Relaxed structures from a DFT study of these cases:
- Mg in place of one Ti atom 0.4 Å below the Si/Ti-terminated TiSi(210) surface; axes b < c < a
- Mg in place of one Ti atom 0.8 Å below the Si/Ti-terminated TiSi(210) surface; axes b < c < a
- Mg in place of one Ti atom 3.1 Å below the Si/Ti-terminated TiSi(210) surface; axes b < c < a
- Mg in place of one Ti atom 5.1 Å below the Si/Ti-terminated TiSi(210) surface; axes b < c < a

They can include metastable forms, forms that only their symmetry keeps from distorting, and reference structures, such as a clean host or a free molecule. Many lattices were held, and may come from another functional. Learned potentials proposed many of the starting structures, and made any amorphous part.

A slab (1 Mg, 40 Si and 39 Ti atoms), relaxed in rev-vdW-DF2 with the first 24 atoms held:
80
Lattice="10.9641 0 0 -4.5495 8.8918 0 0 0 24" pbc="T T F"
Si 2.249 3.132 5.5
Si 7.063 4.437 5.5
Si -0.026 7.578 5.5
Si 4.788 8.883 5.5
Ti 0.701 1.08 5.642
Ti 4.493 4.382 5.642
Ti -1.574 5.526 5.642
Ti 2.218 8.828 5.642
Ti 3.853 1.25 6.136
Ti 8.75 2.393 6.136
Ti 1.578 5.696 6.136
Ti 6.475 6.839 6.136
Si 6.18 2.338 6.278
Si 0.03 3.644 6.278
Si 3.905 6.785 6.278
Si -2.245 8.089 6.278
Si -0.157 1.901 7.926
Si 4.657 3.206 7.926
Si -2.432 6.347 7.926
Si 2.382 7.652 7.926
Ti 2.087 3.151 8.068
Ti 6.984 4.295 8.068
Ti -0.188 7.597 8.068
Ti 4.709 8.741 8.068
Ti 1.445 0.032 8.573
Ti 6.355 1.152 8.576
Ti -0.829 4.477 8.578
Ti 4.078 5.599 8.579
Si 3.776 1.109 8.698
Si 8.595 2.408 8.7
Si 1.499 5.561 8.699
Si 6.318 6.854 8.701
Si 8.409 0.68 10.368
Si 2.263 1.973 10.352
Si 6.134 5.125 10.367
Si -0.009 6.427 10.365
Ti -0.311 1.922 10.5
Ti 4.581 3.071 10.494
Ti -2.587 6.366 10.495
Ti 2.31 7.518 10.495
Ti 7.755 3.245 10.974
Ti 1.689 4.381 10.974
Ti 5.472 7.686 10.98
Ti -0.594 8.836 10.979
Si 6.195 1.2 11.145
Si -0.881 4.33 11.145
Si -3.165 8.771 11.139
Si 3.922 5.641 11.152
Si -0.132 0.768 12.766
Si 3.762 3.876 12.771
Si -2.411 5.222 12.756
Si 1.459 8.344 12.761
Ti 2.182 1.838 12.918
Ti 8.244 0.721 12.96
Ti 5.971 5.163 12.962
Ti -0.09 6.29 12.956
Ti -0.715 3.167 13.444
Ti 3.058 6.46 13.45
Ti -3.007 7.609 13.436
Ti 5.363 2.017 13.45
Si 7.656 3.163 13.544
Si 1.548 4.376 13.529
Si 5.359 7.606 13.547
Si -0.738 8.839 13.598
Ti -0.186 0.63 15.279
Ti 3.642 3.965 15.278
Ti -2.438 5.11 15.262
Ti 1.366 8.377 15.272
Si 1.293 2.797 15.374
Si 6.24 3.941 15.445
Si -0.93 7.169 15.421
Si 3.931 8.379 15.442
Ti 7.932 1.922 15.694
Ti 0.698 5.294 15.691
Ti 5.588 6.343 15.683
Mg 2.933 0.864 16.015
Si 5.354 1.894 16.127
Si -0.893 3.214 16.139
Si 2.986 6.304 16.129
Si -3.219 7.557 16.112

A slab (1 Mg, 40 Si and 39 Ti atoms), relaxed in rev-vdW-DF2 with the first 24 atoms held:
80
Lattice="10.9641 0 0 -4.5495 8.8918 0 0 0 24" pbc="T T F"
Si 2.249 3.132 5.5
Si 7.063 4.437 5.5
Si -0.026 7.578 5.5
Si 4.788 8.883 5.5
Ti 0.701 1.08 5.642
Ti 4.493 4.382 5.642
Ti -1.574 5.526 5.642
Ti 2.218 8.828 5.642
Ti 3.853 1.25 6.136
Ti 8.75 2.393 6.136
Ti 1.578 5.696 6.136
Ti 6.475 6.839 6.136
Si 6.18 2.338 6.278
Si 0.03 3.644 6.278
Si 3.905 6.785 6.278
Si -2.245 8.089 6.278
Si -0.157 1.901 7.926
Si 4.657 3.206 7.926
Si -2.432 6.347 7.926
Si 2.382 7.652 7.926
Ti 2.087 3.151 8.068
Ti 6.984 4.295 8.068
Ti -0.188 7.597 8.068
Ti 4.709 8.741 8.068
Ti 1.441 0.027 8.575
Ti 6.351 1.152 8.573
Ti -0.833 4.475 8.574
Ti 4.076 5.599 8.578
Si 3.77 1.113 8.693
Si 8.593 2.406 8.7
Si 1.495 5.557 8.694
Si 6.316 6.851 8.701
Si 8.41 0.675 10.366
Si 2.262 1.975 10.361
Si 6.132 5.12 10.37
Si -0.011 6.424 10.363
Ti -0.313 1.922 10.498
Ti 4.577 3.069 10.493
Ti -2.588 6.365 10.492
Ti 2.316 7.504 10.496
Ti 7.753 3.242 10.978
Ti 1.683 4.384 10.964
Ti 5.469 7.678 10.984
Ti -0.595 8.836 10.969
Si 6.196 1.203 11.14
Si -0.885 4.325 11.138
Si -3.165 8.766 11.139
Si 3.924 5.629 11.159
Si 1.471 8.33 12.741
Si -0.145 0.761 12.754
Si 3.75 3.89 12.806
Si -2.406 5.223 12.757
Ti 2.195 1.807 12.933
Ti -0.082 6.278 12.948
Ti 8.234 0.719 12.963
Ti 5.976 5.162 12.973
Ti 5.362 1.996 13.45
Ti -0.723 3.158 13.437
Ti -3.005 7.61 13.445
Si 7.65 3.166 13.542
Si 1.531 4.372 13.525
Ti 3.051 6.463 13.46
Si 5.364 7.588 13.548
Si -0.728 8.804 13.537
Ti 1.352 8.365 15.242
Ti -0.194 0.621 15.261
Ti -2.402 5.096 15.265
Si 1.276 2.715 15.37
Si -0.926 7.19 15.44
Si 3.933 8.406 15.431
Si 6.291 3.937 15.459
Mg 3.638 3.932 15.58
Ti 2.986 0.849 15.687
Ti 7.906 1.931 15.703
Ti 0.707 5.299 15.68
Ti 5.645 6.4 15.72
Si -0.896 3.195 16.125
Si -3.157 7.661 16.123
Si 5.348 1.8 16.153
Si 2.979 6.43 16.197

A slab (1 Mg, 40 Si and 39 Ti atoms), relaxed in rev-vdW-DF2 with the first 24 atoms held:
80
Lattice="10.9641 0 0 -4.5495 8.8918 0 0 0 24" pbc="T T F"
Si 2.249 3.132 5.5
Si 7.063 4.437 5.5
Si -0.026 7.578 5.5
Si 4.788 8.883 5.5
Ti 0.701 1.08 5.642
Ti 4.493 4.382 5.642
Ti -1.574 5.526 5.642
Ti 2.218 8.828 5.642
Ti 3.853 1.25 6.136
Ti 8.75 2.393 6.136
Ti 1.578 5.696 6.136
Ti 6.475 6.839 6.136
Si 6.18 2.338 6.278
Si 0.03 3.644 6.278
Si 3.905 6.785 6.278
Si -2.245 8.089 6.278
Si -0.157 1.901 7.926
Si 4.657 3.206 7.926
Si -2.432 6.347 7.926
Si 2.382 7.652 7.926
Ti 2.087 3.151 8.068
Ti 6.984 4.295 8.068
Ti -0.188 7.597 8.068
Ti 4.709 8.741 8.068
Ti 1.444 0.034 8.583
Ti 6.354 1.152 8.564
Ti -0.83 4.475 8.584
Ti 4.083 5.6 8.583
Si 3.771 1.114 8.694
Si 8.595 2.41 8.701
Si 1.499 5.56 8.697
Si 6.321 6.859 8.711
Si 8.408 0.692 10.353
Si 2.273 1.981 10.369
Si 6.143 5.129 10.376
Si -0.009 6.417 10.368
Ti -0.306 1.913 10.5
Ti 4.583 3.077 10.488
Ti -2.579 6.365 10.505
Ti 2.307 7.504 10.478
Ti 7.753 3.247 10.992
Ti 1.703 4.397 10.981
Ti 5.495 7.706 11
Ti -0.582 8.834 10.966
Si 6.191 1.212 11.132
Si -3.136 8.776 11.149
Si -0.873 4.316 11.154
Si 3.933 5.665 11.156
Si 1.464 8.317 12.738
Si -0.073 0.782 12.778
Si 3.792 3.903 12.765
Si -2.389 5.236 12.775
Ti 2.251 1.84 12.963
Ti 6.007 5.178 12.98
Ti -0.07 6.26 12.964
Mg 8.253 0.74 13.08
Ti 5.377 2.02 13.457
Ti -0.682 3.184 13.48
Ti 3.099 6.47 13.467
Ti -2.962 7.619 13.46
Si -0.697 8.805 13.546
Si 7.66 3.23 13.611
Si 1.588 4.364 13.552
Si 5.43 7.597 13.578
Ti -0.138 0.676 15.306
Ti 3.659 3.953 15.279
Ti -2.427 5.117 15.294
Ti 1.393 8.405 15.253
Si -0.899 7.2 15.448
Si 1.381 2.758 15.467
Si 6.234 3.97 15.511
Si 3.981 8.398 15.599
Ti 3.021 0.86 15.695
Ti 0.736 5.303 15.702
Ti 5.663 6.401 15.729
Ti 7.931 1.975 15.77
Si 5.313 1.87 16.131
Si -0.861 3.229 16.146
Si 3.025 6.309 16.138
Si -3.132 7.673 16.129

A slab (1 Mg, 40 Si and 39 Ti atoms), relaxed in rev-vdW-DF2 with the first 24 atoms held:
80
Lattice="10.9641 0 0 -4.5495 8.8918 0 0 0 24" pbc="T T F"
Si 2.249 3.132 5.5
Si 7.063 4.437 5.5
Si -0.026 7.578 5.5
Si 4.788 8.883 5.5
Ti 0.701 1.08 5.642
Ti 4.493 4.382 5.642
Ti -1.574 5.526 5.642
Ti 2.218 8.828 5.642
Ti 3.853 1.25 6.136
Ti 8.75 2.393 6.136
Ti 1.578 5.696 6.136
Ti 6.475 6.839 6.136
Si 6.18 2.338 6.278
Si 0.03 3.644 6.278
Si 3.905 6.785 6.278
Si -2.245 8.089 6.278
Si -0.157 1.901 7.926
Si 4.657 3.206 7.926
Si -2.432 6.347 7.926
Si 2.382 7.652 7.926
Ti 2.087 3.151 8.068
Ti 6.984 4.295 8.068
Ti -0.188 7.597 8.068
Ti 4.709 8.741 8.068
Ti 1.446 0.029 8.596
Ti 6.354 1.161 8.579
Ti -0.833 4.479 8.581
Ti 4.062 5.585 8.56
Si 3.777 1.116 8.7
Si 8.594 2.423 8.695
Si 1.489 5.559 8.7
Si 6.324 6.838 8.68
Si 8.37 0.736 10.353
Si 2.274 1.986 10.373
Si 6.135 5.11 10.366
Si -0.017 6.43 10.371
Ti -0.306 1.939 10.514
Ti 4.584 3.07 10.495
Ti -2.592 6.383 10.497
Ti 2.292 7.517 10.489
Ti 7.747 3.255 10.974
Ti 1.665 4.377 10.985
Mg 5.442 7.731 10.988
Ti -0.556 8.85 10.979
Si 3.901 5.618 11.141
Si 6.197 1.218 11.157
Si -0.895 4.337 11.153
Si -3.118 8.813 11.181
Si -0.114 0.824 12.806
Si 3.762 3.89 12.769
Si -2.41 5.248 12.768
Si 1.51 8.333 12.772
Ti 8.266 0.744 12.981
Ti 2.222 1.841 12.992
Ti 5.967 5.185 12.97
Ti -0.066 6.282 12.967
Ti 5.361 2.021 13.45
Ti -0.717 3.196 13.465
Ti 3.106 6.464 13.46
Ti -2.972 7.622 13.48
Si 7.654 3.181 13.551
Si 1.565 4.37 13.559
Si 5.383 7.646 13.633
Si -0.697 8.811 13.552
Ti -0.169 0.678 15.319
Ti 3.637 3.952 15.278
Ti -2.446 5.114 15.278
Ti 1.361 8.388 15.28
Si 6.218 3.949 15.445
Si 1.353 2.768 15.475
Si -0.925 7.201 15.459
Si 3.943 8.4 15.492
Ti 2.982 0.855 15.691
Ti 7.914 1.942 15.698
Ti 0.711 5.307 15.711
Ti 5.635 6.374 15.755
Si 5.284 1.866 16.118
Si -0.891 3.227 16.133
Si 3.006 6.308 16.139
Si -3.166 7.666 16.141
